Simulation summary

Compound & System & Method & Remark & Result \\
\hline
a-InGaO (In:Ga = 2:1) & O atom (bonded to 2 In and 1 Ga; 2.74 Å from the defect) at an O vacancy with one H 4.4 Å away (charge +1; as H on metal; the missing O was bonded to 1 In and 2 Ga; the metals nearest to the vacant site are Ga at 2.1 Å, Ga at 2.5 Å, In at 2.7 Å, In at 3.1 Å and Ga at 3.2 Å) & HSE06 on r2SCAN geometries & such values missed their lab check; a learned potential made the glass & ¹⁷O quadrupole coupling constant (C_Q) 5.98 MHz \\
amorphous InGaZnO_x (In/Ga/Zn molar ratio 2/1/2) & O atom (bonded to 1 In, 1 Ga and 2 Zn; 3.73 Å from the defect) at an O vacancy with one H 3.5 Å away (charge -1; as H on metal; the missing O was bonded to 1 In, 1 Ga and 1 Zn; the metals nearest to the vacant site are Zn at 1.7 Å, In at 1.9 Å, In at 2.4 Å, Zn at 3.3 Å and In at 3.4 Å) & LAK on r2SCAN geometries & such values missed their lab check; a learned potential made the glass; it may ionize in a larger cell; metals trap two of the electrons, and in HSE06 such forms are almost never as stable as charge +1 & ¹⁷O quadrupole coupling constant (C_Q) 0.83 MHz \\
amorphous Ga-Zn oxide (Ga:Zn = 2:1) & O atom (bonded to 3 Ga; 3.95 Å from the defect) at interstitial H (charge +1; as a hydroxyl; nearest metals Ga at 2.2 Å, Ga at 2.4 Å, Ga at 2.6 Å, Ga at 3.1 Å and Zn at 3.3 Å) & r2SCAN meta-GGA & such values missed their lab check; a learned potential made the glass & ¹⁷O quadrupole coupling constant (C_Q) 5.37 MHz; η$_{Q}$ 0.48 \\
a-GaZnO (Ga:Zn = 1:2) & O atom (bonded to 4 Zn; 3.67 Å from the defect) at an O vacancy holding one H (charge -1; as H on metal; the missing O was bonded to 1 Ga and 2 Zn; nearest metals Zn at 1.4 Å, Ga at 1.6 Å, Zn at 2.3 Å, Zn at 3.2 Å and Zn at 3.3 Å) & r2SCAN meta-GGA & such values missed their lab check; a learned potential made the glass; metals trap two of the electrons, and in HSE06 such forms are almost never as stable as charge +1 & ¹⁷O quadrupole coupling constant (C_Q) 4.02 MHz; η$_{Q}$ 0.38 \\
InGaZnO$_{4}$ quenched into the amorphous state at 3 K ps⁻¹ & O atom (bonded to 1 In, 1 Ga and 2 Zn; 3.58 Å from the defect) at interstitial H (charge -1; as H on metal; nearest metals In at 1.8 Å, Zn at 2.5 Å, Ga at 2.9 Å, In at 3.1 Å and Ga at 3.1 Å) & LAK on r2SCAN geometries & such values missed their lab check; a learned potential made the glass; usually not the lowest form at this charge; includes a lasting rearrangement of the glass & ¹⁷O quadrupole coupling constant (C_Q) -2.48 MHz \\
amorphous InGaZnO_x (In/Ga/Zn molar ratio 1/2/1) & O atom (bonded to 3 In at 2.08 to 2.15 Å), undefected host, quenched structure no. 6 & r2SCAN meta-GGA & such values missed their lab check; a learned potential made the glass & ¹⁷O quadrupole coupling constant (C_Q) 4.51 MHz; η$_{Q}$ 0.40 \\
a-InGaO (In:Ga = 1:1) & O atom (bonded to 2 In and 2 Ga at 1.94 to 2.21 Å) (the lower in coupling of 2 such), undefected host, quenched structure no. 8 & HSE06 on r2SCAN geometries & such values missed their lab check; a learned potential made the glass & ¹⁷O quadrupole coupling constant (C_Q) 2.60 MHz \\
amorphous InGaZnO_x (In/Ga/Zn molar ratio 10/1/1) & O atom (bonded to 2 In and 1 Zn; 3.99 Å from the defect) at an O vacancy holding one H (charge -1; as H on metal; the missing O was bonded to 4 In; nearest metals In at 1.7 Å, In at 1.9 Å, In at 2.6 Å, In at 2.6 Å and In at 4.0 Å) & r2SCAN meta-GGA & such values missed their lab check; a learned potential made the glass; it may ionize in a larger cell; metals trap two of the electrons, and in HSE06 such forms are almost never as stable as charge +1 & ¹⁷O quadrupole coupling constant (C_Q) 2.94 MHz; η$_{Q}$ 0.57 \\
a-InZnO (In:Zn = 2:1) & O atom (bonded to 3 In; 3.72 Å from the defect) at two interstitial H from a split H2 (charge 0; as one H on metal and a hydroxyl; the metals nearest to either H are Zn at 1.6 Å, Zn at 2.4 Å, In at 2.5 Å, Zn at 2.6 Å and In at 2.7 Å) & HSE06 on r2SCAN geometries & such values missed their lab check; a learned potential made the glass & ¹⁷O quadrupole coupling constant (C_Q) 5.97 MHz \\
amorphous InGaZnO_x (In/Ga/Zn molar ratio 2/1/3) & O atom (bonded to 4 Zn; 2.26 Å from the defect) at interstitial H (charge +1; as a hydroxyl; nearest metals Zn at 2.2 Å, Zn at 2.4 Å, Zn at 2.4 Å, Zn at 2.5 Å and Zn at 3.2 Å) & HSE06 on r2SCAN geometries & such values missed their lab check; a learned potential made the glass; includes a lasting rearrangement of the glass & ¹⁷O quadrupole coupling constant (C_Q) 3.22 MHz \\
amorphous In-Zn oxide (In:Zn = 1:5) & O atom (bonded to 2 In and 2 Zn; 3.22 Å from the defect) at an O vacancy holding one H (charge +1; as H on metal; the missing O was bonded to 4 Zn; nearest metals Zn at 1.9 Å, Zn at 2.0 Å, Zn at 2.1 Å, Zn at 2.1 Å and Zn at 3.5 Å) & r2SCAN meta-GGA & such values missed their lab check; a learned potential made the glass & ¹⁷O quadrupole coupling constant (C_Q) 2.79 MHz; η$_{Q}$ 0.34 \\
amorphous InGaZnO_x (In/Ga/Zn molar ratio 4/2/3) & O atom (bonded to 1 In, 1 Ga and 2 Zn; 3.18 Å from the defect) at an O vacancy holding one H (charge -1; as H on metal; the missing O was bonded to 1 In, 1 Ga and 2 Zn; nearest metals Ga at 1.7 Å, Zn at 1.9 Å, Zn at 1.9 Å, In at 2.6 Å and Ga at 3.2 Å) & r2SCAN meta-GGA & such values missed their lab check; a learned potential made the glass; metals trap two of the electrons, and in HSE06 such forms are almost never as stable as charge +1 & ¹⁷O quadrupole coupling constant (C_Q) 3.36 MHz; η$_{Q}$ 0.57 \\
a-InGaO (In:Ga = 1:2) & O atom (bonded to 1 In and 2 Ga; 3.51 Å from the defect) at interstitial H (charge -1; as a hydroxyl; nearest metals Ga at 2.4 Å, Ga at 2.5 Å, Ga at 2.8 Å, In at 2.9 Å and In at 3.2 Å) & HSE06 on r2SCAN geometries & such values missed their lab check; a learned potential made the glass; metals trap two of the electrons, and in HSE06 such forms are almost never as stable as charge +1; includes a lasting rearrangement of the glass & ¹⁷O quadrupole coupling constant (C_Q) 4.70 MHz \\
amorphous InGaZnO_x (In/Ga/Zn molar ratio 2/1/1) & O atom (neighbours Ga at 1.85 Å (which has 3 O), Zn at 1.93 Å (5 O), In at 2.07 Å (5 O); 2.33 Å from the defect) at an O vacancy (charge 0; the missing O was bonded to 1 In and 2 Ga; nearest metals Ga at 1.1 Å, Ga at 1.7 Å, In at 2.6 Å, In at 3.0 Å and Zn at 3.3 Å) & LAK on r2SCAN geometries & such values missed their lab check; a learned potential made the glass; the sign means little, as η is near 1 & ¹⁷O quadrupole coupling constant (C_Q) -2.20 MHz; η$_{Q}$ 0.86 \\
amorphous InGaZnO_x (In/Ga/Zn molar ratio 1/3/6) & O atom (bonded to 3 Zn at 1.84 to 1.93 Å), undefected host, quenched structure no. 8 & r2SCAN meta-GGA & such values missed their lab check; a learned potential made the glass & ¹⁷O quadrupole coupling constant (C_Q) 3.48 MHz; η$_{Q}$ 0.20 \\
amorphous InGaZnO_x (In/Ga/Zn molar ratio 1/3/2) & O atom (bonded to 3 Ga and 1 Zn; 3.67 Å from the defect) at interstitial H (charge +1; as a hydroxyl; nearest metals Ga at 2.5 Å, Ga at 2.5 Å, Ga at 3.3 Å, Zn at 3.4 Å and Ga at 3.5 Å) & LAK on r2SCAN geometries & such values missed their lab check; a learned potential made the glass & ¹⁷O quadrupole coupling constant (C_Q) 3.55 MHz \\
a-InZnO (In:Zn = 1:2) & O atom (neighbours Zn at 1.95 Å (which has 4 O), Zn at 2.04 Å (4 O), In at 2.13 Å (5 O), In at 2.39 Å (3 O); 3.52 Å from the defect) at an O vacancy holding one H (charge -1; as H on metal; the missing O was bonded to 2 In and 2 Zn; nearest metals Zn at 1.9 Å, In at 2.1 Å, Zn at 2.4 Å, In at 2.5 Å and Zn at 2.9 Å) & HSE06 on r2SCAN geometries & such values missed their lab check; a learned potential made the glass; it may ionize in a larger cell; metals trap two of the electrons, and in HSE06 such forms are almost never as stable as charge +1; includes a lasting rearrangement of the glass & ¹⁷O quadrupole coupling constant (C_Q) -3.17 MHz; η$_{Q}$ 0.36 \\
amorphous InGaZnO_x (In/Ga/Zn molar ratio 1/1/2) & O atom (bonded to 1 In, 1 Ga and 2 Zn; 3.94 Å from the defect) at an O vacancy holding one H (charge +1; as H on metal; the missing O was bonded to 1 In and 2 Zn; nearest metals Zn at 1.9 Å, Zn at 1.9 Å, In at 2.8 Å, Ga at 3.2 Å and Ga at 3.4 Å) & r2SCAN meta-GGA & such values missed their lab check; a learned potential made the glass & ¹⁷O quadrupole coupling constant (C_Q) -3.01 MHz; η$_{Q}$ 0.75 \\
amorphous InGaZnO_x (In/Ga/Zn molar ratio 3/2/1) & O atom (bonded to 2 In and 2 Ga at 2.00 to 2.28 Å), undefected host, quenched structure no. 8 & HSE06 on r2SCAN geometries & such values missed their lab check; a learned potential made the glass & ¹⁷O quadrupole coupling constant (C_Q) -2.75 MHz \\
a-GaZnO (Ga:Zn = 1:1) & O atom (bonded to 1 Ga and 3 Zn at 1.90 to 2.22 Å), undefected host, quenched structure no. 6 & r2SCAN meta-GGA & such values missed their lab check; a learned potential made the glass & ¹⁷O quadrupole coupling constant (C_Q) -2.21 MHz; η$_{Q}$ 0.70 \\
a-GaZnO (Ga:Zn = 1:5) & O atom (bonded to 4 Zn; 3.06 Å from the defect) at an O vacancy holding one H (charge -1; as H on metal; the missing O was bonded to 4 Zn; nearest metals Zn at 1.6 Å, Zn at 1.8 Å, Zn at 1.8 Å, Zn at 2.5 Å and Zn at 3.4 Å) & LAK on r2SCAN geometries & such values missed their lab check; a learned potential made the glass; metals trap two of the electrons, and in HSE06 such forms are almost never as stable as charge +1; the sign means little, as η is near 1 & ¹⁷O quadrupole coupling constant (C_Q) 2.96 MHz \\
amorphous In-Zn oxide (In:Zn = 5:1) & O atom (bonded to 3 In and 1 Zn; 3.98 Å from the defect) (the lower in coupling of 2 such) at interstitial H (charge +1; as a hydroxyl; nearest metals In at 2.6 Å, In at 2.7 Å, In at 2.7 Å, In at 2.8 Å and In at 2.8 Å) & LAK on r2SCAN geometries & such values missed their lab check; a learned potential made the glass & ¹⁷O quadrupole coupling constant (C_Q) 2.23 MHz \\
amorphous InGaZnO_x (In/Ga/Zn molar ratio 2/3/1) & O atom (bonded to 1 In, 1 Ga and 1 Zn; 3.83 Å from the defect) at an O vacancy with one H 3.4 Å away (charge -1; as H on metal; the missing O was bonded to 2 In, 1 Ga and 1 Zn; the metals nearest to the vacant site are In at 1.5 Å, In at 1.8 Å, In at 2.6 Å, In at 2.8 Å and Ga at 3.4 Å) & HSE06 on r2SCAN geometries & such values missed their lab check; a learned potential made the glass; metals trap two of the electrons, and in HSE06 such forms are almost never as stable as charge +1 & ¹⁷O quadrupole coupling constant (C_Q) -4.99 MHz \\
amorphous InGaZnO_x (In/Ga/Zn molar ratio 1/4/1) & O atom (bonded to 3 Ga and 1 Zn; to 3 Ga without the defect; 2.62 Å from the defect) at interstitial H (charge -1; as H on metal; nearest metals Ga at 1.6 Å, Zn at 2.7 Å, Ga at 3.1 Å, Ga at 3.2 Å and Zn at 3.3 Å) & r2SCAN meta-GGA & such values missed their lab check; a learned potential made the glass; usually not the lowest form at this charge & ¹⁷O quadrupole coupling constant (C_Q) -3.18 MHz; η$_{Q}$ 0.80 \\